Compound; System; Theory; Remark; Minimum single-hop barrier for vacancy migration, q = +2 [eV]
vacant O site in low-density amorphous InGaZnO₄ (mass density 5.53 g/cm³); site-averaged, N = 3, O-site neighbors: 2 In, 1 Ga, 1 Zn; HSE06; "a learned potential made the glass; not checked against measurements"; 0.84